- the reaction cyclo[C(CH2CH3)(SiI)CHCHCHCH]* → (EtCp)* + SiI* on Si-terminated IrSi(011) (axes b < a < c): r²SCAN+rVV10//rev-vdW-DF2 (remark: the same calculation in rev-vdW-DF2 missed its lab check) activation barrier from the adsorbed reactant 0.94 eV
- intermetallic Au₂TiAl (space group No. 225): DFT-r2SCAN (remark: not checked against measurements; the lattice has imaginary phonons at 295 K in one or more functionals) ballistic conductance per area (across the (001) plane) 0.536 ×10¹⁵ S/m², ballistic conductance per area (across the (110) plane) 0.554 ×10¹⁵ S/m², ballistic conductance per area (across the (111) plane) 0.590 ×10¹⁵ S/m², ballistic conductance per area (mean over all planes) 0.561 ×10¹⁵ S/m²
- InGaZnO₄ in the amorphous state, O atom (neighbours Ga at 1.85 Å (which has 4 O), Ga at 1.90 Å (4 O), In at 2.20 Å (4 O); 2.97 Å from the defect) at an O vacancy (charge +1; the missing O was bonded to 1 In and 3 Zn; nearest metals Zn at 1.9 Å, Zn at 2.0 Å, In at 2.2 Å, Zn at 2.4 Å and Ga at 3.4 Å): LAK on r²SCAN geometries (remark: a learned potential made the glass; it may ionize in a larger cell; this form is never the stable one in HSE06) net s spin on the atom (in its PAW sphere) 0.012 electrons, net p spin on the atom (in its PAW sphere) 0.057 electrons
- amorphous Al2O3 with 7.2 OH per nm², reaction O-H* + Mo(NMe2)4 → O-Mo(NMe2)3* + HNMe2 (Mo(NMe2)4 = tetrakis(dimethylamido)molybdenum) at a full inhibitor layer of acetylacetone (enol) (bound by Hacac + OH* → C5H7O2* + H2O; 3.6 per nm²), less one molecule per cell,, 1.11 nm² cell: r²SCAN+rVV10 (remark: one patch of a glass that a learned potential made; the slab has a lower form) Bader charge of the reacting O atom at the transition state -1.41 e, Bader charge of the reacting H atom at the transition state 0.55 e, Bader charge of the reacting Mo atom at the transition state 2.02 e, Bader charge of the reacting N atom at the transition state -1.23 e
- a-InZnO (In:Zn = 2:1), O atom (bonded to 1 In and 2 Zn; 2.74 Å from the defect) at interstitial H (charge -1; as H on metal; nearest metals In at 1.9 Å, In at 1.9 Å, In at 3.0 Å, In at 3.1 Å and In at 3.4 Å): LAK on r²SCAN geometries (remark: such values missed their lab check; a learned potential made the glass; the structure isn't a minimum in HSE06; usually not the lowest form at this charge) quadrupole coupling C_Q of ¹⁷O -4.98 MHz
- gaseous FeCl2(CO), name: carbonyldichloroiron: CCSD(T)//ωB97X-D3(BJ) (remark: not checked against measurements) vertical ionization energy 9.59 eV, adiabatic ionization energy 9.38 eV
- BF₃/NiAl(110), clean surface, adsorbed as the whole molecule, 1.08 per square nanometre: rev-vdW-DF2 (remark: the same calculation in r2SCAN+rVV10 missed its lab check) adsorption energy (negative if bound) -0.22 eV
- otherwise H-covered Ge(001)-2×1, strained by −1.5% in its plane, reaction Cl* + H* → HCl(g) (recombinative desorption) at the two atoms of one dimer (Ge-Cl and Ge-H), 2.48 nm² cell: r²SCAN+rVV10 zero-point correction to the activation barrier -0.05 eV, zero-point correction to the reaction energy (to the separated products) -0.06 eV
- MgCl₂ bulk (space group R-3m), etch reaction MgCl2(s) + 2 CH3OH(g) → Mg(OCH3)2(g) + 2 HCl(g): ωB97M-V//r²SCAN+rVV10 (remark: only r2SCAN+rVV10 has a lab check's verdict) overall reaction energy per atom removed 4.46 eV
- aluminum- and tantalum-doped TiO₂ anatase (2 Al and 2 Ta in place of titanium in 8 formula units), most stable of the configurations tested, unstressed C222 structure, axes as in ideal anatase with a ≤ b, single-domain constant-strain values at 0 K: DFT (LDA) (remark: the same calculation in r2SCAN+rVV10 missed its lab check) permittivity between fields of ±1 MV/cm (along b) 29.3, polarization induced by 1 MV/cm (along b) 2.51 μC/cm², energy density stored at 1 MV/cm (along b) 1.25 J/cm³
- post-reaction complex of the ligand exchange MoF₅ + AlH₃ → MoHF₄ + AlH₂F in the gas phase, doublet state: ωB97X-D3(BJ) Mo-F distance (bond that the reaction breaks) 3.82 Å, Mo-F Mayer bond order (bond that the reaction breaks) 0.00, Al-H distance (bond that the reaction breaks) 2.69 Å, Al-H Mayer bond order (bond that the reaction breaks) 0.00, Mo-H distance (bond that the reaction forms) 1.65 Å, Mo-H Mayer bond order (bond that the reaction forms) 0.94
- Ru on W's site in amorphous W4N, mean over sites: DFT-r2SCAN (remark: not checked against measurements; a learned potential made the glass; sites were chosen for an easy hop of the host's atom) binding energy to a neighbouring W vacancy (positive if they attract) -0.07 eV, barrier to hop into a neighbouring W vacancy 0.78 eV, activation energy of the vacancy hop relative to W's own (barrier difference less binding) 0.04 eV
- c-[C(C(C)(CH₂))CCHC(CH₂)CHCH]* → c-[C(C(C)(CH₂))CCC(CH₂)CHCH]* + H* on Ru(10-15): RPBE//rev-vdW-DF2 (remark: not checked against measurements) reaction energy (each species adsorbed separately) -0.18 eV
- Cu (space group No. 225), foreign Ru atom on the (111) crystal face, (332) vicinal, no reconstruction, step B (close-packed, triangular microfacet), 11.7 Å terraces, 1 Ru/7.6 Å of step: r²SCAN+rVV10 on rescaled PBEsol geometries (remark: not checked against measurements; relaxed with another moment than this method's) binding energy to the step (from its best terrace site to its best step site, positive if it gathers at steps) 0.26 eV, change in the step energy per length (on moving the Ru from the terrace to the step) -34 meV/Å, log10 of the ratio of its best step site's occupancy to its best terrace site's (dilute Boltzmann estimate at 25 °C) 4.4, log10 of the ratio of its best step site's occupancy to its best terrace site's (dilute Boltzmann estimate at 200 °C) 2.8, log10 of the ratio of its best step site's occupancy to its best terrace site's (dilute Boltzmann estimate at 400 °C) 1.9
- a-GaZnO (Ga:Zn = 1:1), Ga atom (neighbours O at 1.79, 1.83 and 1.86 Å; nearest metal Zn at 2.69 Å; 1.68 Å from the defect) with the most spin in its sphere at an O vacancy (charge +1; the missing O was bonded to 2 Ga and 1 Zn; nearest metals Ga at 1.7 Å, Ga at 1.9 Å, Zn at 2.6 Å, Zn at 2.8 Å and Ga at 3.3 Å): HSE06 on r²SCAN geometries (remark: not checked against measurements; a learned potential made the glass; it may ionize in a larger cell; this method's Ga and In couplings were 30 to 70% too small in two measured radicals; the isotropic part lacks core polarization; this form is never the stable one in HSE06) isotropic ⁶⁹Ga hyperfine coupling 1468 MHz, principal ⁶⁹Ga hyperfine value (smallest in size) 1407 MHz, principal ⁶⁹Ga hyperfine value (middle in size) 1410 MHz, principal ⁶⁹Ga hyperfine value (largest in size) 1588 MHz
- amorphous mixed oxide of indium, gallium and zinc in the atomic proportions 2:1:1, O atom (bonded to 2 In and 1 Ga; 3.20 Å from the defect) at an O vacancy (charge +2; the missing O was bonded to 2 In and 1 Ga; nearest metals In at 2.3 Å, Ga at 2.4 Å, In at 2.4 Å, In at 2.7 Å and Ga at 3.5 Å): HSE06 on r²SCAN geometries (remark: such values missed their lab check; a learned potential made the glass; includes a lasting rearrangement of the glass) quadrupole coupling C_Q of ¹⁷O 6.34 MHz
- gaseous SiMe(OH)2, name: dihydroxo(methyl)silicon: CCSD(T)//ωB97X-D3(BJ) (remark: not checked against measurements) vertical ionization energy 7.68 eV, adiabatic ionization energy 6.33 eV, vertical electron affinity 0.54 eV, adiabatic electron affinity 1.11 eV, anion vertical detachment energy 1.70 eV
- Cr₃Si (chromium silicide) (space group No. 223), disorder due to antisite defects, long-range atomic order 0.75, ordered limit 1, random limit 0: r²SCAN on PBEsol geometries density of states at the Fermi level 0.73 states/(eV atom), energy above the perfect crystal 0.128 eV/atom
- wz-Al₀.₇₅Sc₀.₂₅N:Mg,Si with 8.33% Mg and 8.33% Si as percentages of all cation sites, zero stress, single Al₂₈Sc₁₂Si₄Mg₄N₄₈ SQS, monodomain state: DFT (LDA) (remark: not checked against measurements) elastic constant C11 314 GPa, elastic constant C12 152 GPa, elastic constant C13 132 GPa, elastic constant C33 220 GPa, elastic constant C44 100 GPa
- BAs (space group No. 216), Te solute atom at an As lattice site, coherent TB on (111),, rotational twin, charge state +1: HSE06 on r²SCAN geometries (VASP) (remark: not checked against measurements; uncertain by about 0.005 eV from the potential step across the fault) segregation energy (on the site nearest the fault plane, negative if bound, from the side of the polar fault on which the guest's energy is lower) -0.024 eV
- tetragonal (P42/nmc) Hf0.5Zr0.5O2 with Nd on 18.8% of the cation sites and compensating vacancies on 4.69% of the O sites, stress-free, one quasi-random Hf13Zr13Nd6O61 cell: r²SCAN+rVV10 (remark: not checked against measurements; the tetragonal cell is distorted, and is tetragonal only on average; nearer to cubic than to tetragonal) shortest edge of the pseudocubic cell 5.163 Å, middle edge of the pseudocubic cell 5.172 Å, longest edge of the pseudocubic cell 5.191 Å
- gaseous In(NH3), name: ammineindium: ωB97M-V//ωB97X-D3(BJ) In 5p share of the orbital emptied by vertical ionization 94 %, share of the orbital emptied by vertical ionization that lies outside the free atoms' occupied shells 6 %, root-mean-square radius of the orbital emptied by vertical ionization 2.2 Å
- gaseous SbCl3(PH3), name: trichloro(phosphine)antimony: PBE0-D3(BJ)//ωB97X-D3(BJ) (remark: not checked against measurements; DFT may falsely share the charge between the ion's pieces) adiabatic ionization energy (the cation is in loosely held pieces) 8.85 eV
- (2×1) phase of H-covered Si(001), reaction SiH3(g) + H* → SiH4(g) (abstraction by a radical) at a surface Ge atom next to Ge, A = 2.36 nm² per surface cell: r²SCAN+rVV10 (remark: this method missed its lab check on barriers) activation barrier (from the adsorbed state) 0.17 eV, transition-state energy (relative to the separated reactants) -0.03 eV, reverse barrier (from the adsorbed products) 0.96 eV, overall barrier (largest rise from any state to a later one, desorption included) 0.22 eV
- surface decomposition of Mo(NO)* to Mo* + NO* over Mo(321): harmonic transition-state theory on RPBE//rev-vdW-DF2 (remark: a ligand is bound by another atom than usual) log10 of the forward rate constant in s⁻¹ (200 °C) 7.4, log10 of the forward rate constant in s⁻¹ (300 °C) 8.4, log10 of the forward rate constant in s⁻¹ (400 °C) 9.1
- a-Si₃N₄ with 4.3 NH₂/nm² and 4.3 NH/nm², reaction NH2* + MeSO3H → O3SMe* + NH3 (MeSO3H = methanesulfonic acid), A = 1.16 nm² per cell: rev-vdW-DF2//r²SCAN+rVV10 (remark: r2SCAN+rVV10 missed its lab check on barriers; its edge-sharing tetrahedra may be unusually reactive; one patch of a glass that a learned potential made; the slab has a lower form) activation barrier (from the adsorbed state) 0.47 eV, transition-state energy (relative to the separated reactants) -0.52 eV, largest barrier from a minimum on the path itself 0.63 eV
- gas-phase dissociative ionization e⁻ + AlCpH2 → AlCpH + H⁺ + 2 e⁻: B2GP-PLYP-D3(BJ)//ωB97X-D3(BJ) (remark: not checked against measurements) thermochemical threshold energy at 0 K 16.85 eV
- hydroxylated anatase TiO₂(001), with 4.7 terminal OH per nm², etch step HF(g) → F (on 1 Ti) + H (on 1 O) (HF splitting its H-F bond, starting over Ti and O), surface area of 1.28 nm² per cell: ωB97M-V//r²SCAN+rVV10 (remark: not checked against measurements) adsorption energy before reaction (negative if bound) -0.33 eV, reaction energy (from the separated reactants to the product) -0.58 eV
- gas-phase reaction CH2CCHCCH → CHCCHCCH + H: a collision-limit estimate on PBE0-D3(BJ) with Lindemann falloff (remark: not checked against measurements) log10 of an upper bound on the rate constant in s⁻¹ (300 °C, in 100 Pa of N2) -14.9
- LaF₃ surface with (0001) orientation, ligand transfer F* + HCl → Cl* + HF, which hands Cl to a top La atom (originally bonded to 9 F), surface area of 1.33 nm² per cell: transition-state theory on ωB97M-V//r²SCAN+rVV10 (remark: r2SCAN+rVV10 missed its lab check on barriers; the products lie above the transition state) log10 of the rate of crossing the barrier in s⁻¹ (from the gas at 1 Torr, per free site, 350 °C) 4.6, log10 of the rate constant of crossing the barrier in s⁻¹ (from the adsorbed state, 150 °C) 10.1, log10 of the rate constant of crossing the barrier in s⁻¹ (from the adsorbed state, 250 °C) 10.5, log10 of the rate constant of crossing the barrier in s⁻¹ (from the adsorbed state, 350 °C) 10.8
- single Nb adatom on one-layer MoS₂: transition-state theory on PBEsol with r²SCAN+rVV10's prefactor (remark: the same calculation in r2SCAN+rVV10 missed its lab check on barriers) rate per path of hopping in the easiest direction (25 °C) 0.021 s⁻¹, rate per path of hopping in the easiest direction (100 °C) 17 s⁻¹, rate per path of hopping in the easiest direction (250 °C) 35000 s⁻¹, rate per path of hopping in the easiest direction (400 °C) 2.5e+06 s⁻¹
- amorphous mixed oxide of indium, gallium and zinc in the atomic proportions 1:1:4, O atom (bonded to 4 Zn; 3.60 Å from the defect) at interstitial H (charge +1; as a hydroxyl; nearest metals Ga at 2.5 Å, Zn at 2.5 Å, Zn at 2.5 Å, Zn at 2.6 Å and Zn at 2.9 Å): LAK on r²SCAN geometries (remark: such values missed their lab check; a learned potential made the glass) quadrupole coupling C_Q of ¹⁷O 1.25 MHz